Computed values

a-InGaZnO (In:Ga:Zn = 4:2:3), O atom (neighbours Ga at 1.81 Å (which has 4 O), Zn at 1.90 Å (4 O), Zn at 1.91 Å (4 O); 3.33 Å from the defect) at an O vacancy holding one H (charge +1; as H on metal; the missing O was bonded to 3 In and 1 Zn; nearest metals In at 1.9 Å, Zn at 2.0 Å, In at 2.5 Å, In at 3.1 Å and Zn at 3.5 Å) by HSE06 on r2SCAN geometries (remark: such values missed their lab check; a learned potential made the glass) => oxygen-17 quadrupolar coupling C_Q 4.88 MHz, asymmetry ηQ of the quadrupole coupling tensor 0.79
NiAl [Pm-3m], step along [011] on the Al-ended (100) surface, unreconstructed, one layer high by DFT-PBEsol (remark: the same calculation in r2SCAN+rVV10 missed its lab check) => line energy of an isolated step (extrapolated from terraces 4.0 to 12.1 Å wide) 89.4 meV/Å
gas-phase dissociative electron attachment e⁻ + Ni(CO)3(CNMe) → Ni(CO)3⁻ + CNMe, CNMe: methyl isocyanide by B2GP-PLYP-D3(BJ)//ωB97X-D3(BJ) (remark: not checked against measurements; the double hybrid and the other functionals disagree; spin-contaminated) => thermodynamic threshold energy at 0 K 0.99 eV
ZrO2(-111) (monoclinic phase, bare surface), etch step *Zr + *OH + HBr(g) → *Zr-Br + H2O(g) (HBr turning OH into H2O; once the site has reacted with 1 HBr), 1.33 nm² slab cell by RPBE//r2SCAN+rVV10 (remark: not checked against measurements) => pre-reaction adsorption energy, negative for a bound state 0.04 eV, reaction energy from the separated reactants to the separated products -0.21 eV, reaction energy to the adsorbed products, referenced to the separated reactants, excluding desorption -0.21 eV, energy to desorb the gaseous product 0.00 eV
amorphous In-Ga-Zn oxide (In:Ga:Zn = 1:1:2), O atom (bonded to 2 In and 1 Zn; 2.84 Å from the defect) at an O vacancy (charge 0; the missing O was bonded to 2 In and 2 Zn; nearest metals Zn at 1.7 Å, In at 2.0 Å, In at 2.1 Å, Zn at 2.4 Å and In at 3.2 Å) by DFT (r2SCAN) (remark: such values missed their lab check; a learned potential made the glass) => oxygen-17 quadrupolar coupling C_Q 4.03 MHz, asymmetry ηQ of the quadrupole coupling tensor 0.74
clean (100)-oriented TiN surface, reaction C5H13O2Si* + H2 → C5H14O2Si + H* at a full inhibitor layer of trimethoxy(propyl)silane (bound by Si(nPr)(OMe)3 → SiC5H13O2* + CH3O*; 1.7 per nm²), cell footprint 1.78 nm², gas pressure set to 10 Pa by transition-state theory on r2SCAN+rVV10 (remark: this method missed its lab check on layers' densities and losses; a higher saddle may lie on the way) => log10(net TOF / s⁻¹) at 150 °C, without competing reactions -16.2, log10(net TOF / s⁻¹) at 250 °C, without competing reactions -11.9, log10(net TOF / s⁻¹) at 350 °C, without competing reactions -9.3, log10(net TOF / s⁻¹) at 450 °C, without competing reactions -7.4
free-standing (101) slab of tetragonal (P42/nmc) Hf0.5Zr0.5O2 with 3 cation layers, 3.6 x 3.6 x 5.2 Å reference cell for hkl, interleaved Hf and Zr planes, uncovered surfaces by r2SCAN+rVV10 (remark: not checked against measurements; it may have no barrier to the lower form; only metastable) => mean d(M–O_3c) on the higher-E_vac face 2.23 Å, average Bader charge of O bonded to 3 cations at the surface with the higher vacuum level -1.34 e, mean d(M–O_4c) on the higher-E_vac face 2.20 Å, average Bader charge of O bonded to 4 cations at the surface with the higher vacuum level -1.34 e
an isolated pair of neutral Ba and W atoms, lowest electronic state found, spin-unrestricted by scalar-relativistic r2SCAN => 2M_S at R = 2.4 Å 4
ferroelectric LiTaO3, Sb(Ta) by DD-RSH-CAM => lowest stable net charge -2 e
gaseous ZrCp(OH)⁺, doublet, cation of: (cyclopentadienyl)(hydroxo)zirconium by ωB97X-D3(BJ) => Zr Hirshfeld charge 0.96 e, sum of Hirshfeld atomic charges over the C5H5 ligand 0.20 e, Hirshfeld charge of the hydroxo ligand -0.16 e, Hirshfeld spin population on the Zr atom 0.88, Hirshfeld spin density on the cyclopentadienyl ligand 0.12, Hirshfeld ρs(OH ligand) 0.01
second transition state in the aqueous cleavage of the Si-Si bond of Si(SiH3)(PH2)(OH)-SiH3 (a cluster model of silicon with phosphorus) by OH⁻, 3 further explicit waters, etchant at 1 mol/L, associative path; at this point: Si-Si breaks by B3LYP-D4/C-PCM => internuclear distance of the scissile Si–Si bond to the leaving group 3.171 Å, modulus of the imaginary frequency ωi 40 cm⁻¹
Mn in place of Ti paired with a vacancy of O at the 180° domain wall on (100) in tetragonal PbTiO3, with a and b clamped to SrTiO3, charge 0, defect at (0.5, 0.5, 0.5) and (0.5, 0, 0.5) of the non-polar parent's cell, one defect per 65 Å² of wall by r2SCAN+rVV10 (remark: not checked against measurements) => defect–domain-wall binding energy (positive = attractive) 0.459 eV, abs(ΔE) between the two domains 0.000 eV
CO2 adsorbed on bare Ir(111), coverage 0.98 per nm², intact by vdW-DF2 (remark: the same calculation in r2SCAN+rVV10 missed its lab check) => E_ads (negative for stable adsorption) -0.17 eV
free pair of neutral phosphorus and gold atoms, zero of energy at infinitely separated atoms, lowest electronic state obtained by scalar-relativistic MP2 (remark: not checked against measurements) => E_int at R = 0.5 Å 1683.5 eV, E_int at R = 0.6 Å 937.6 eV, E_int at R = 0.7 Å 558.8 eV, E_int at R = 0.8 Å 345.0 eV, E_int at R = 0.9 Å 212.5 eV, E_int at R = 1 Å 130.8 eV
amorphous Si3N4 with 4.3 NH2 and 4.3 NH per nm², carrying the product of N-H* + Ru(C6H6)(chd) → N-Ru(C6H6)(chd·H)*, reaction Ru(C6H6)(chd·H)* + H2 → RuH(C6H6)(chd·H)* + H* (with that H on an atom that held the fragment), in-plane cell area 1.16 nm² by r2SCAN+rVV10 (remark: not checked against measurements; its edge-sharing tetrahedra may be unusually reactive; one patch of a glass that a learned potential made; the precursor's own reaction is doubtful; the slab has a lower form) => reaction energy before product desorption, relative to the separated reactants -0.48 eV
zinc-blende Al0.75Sc0.25N co-doped with 4.17% Be on the cation sublattice and 4.17% O on the anion sublattice, 0 GPa, Al34Sc12Be2N46O2 quasirandom supercell, single configuration by DFT (LDA) (remark: not checked against measurements) => cell parameter a 4.444 Å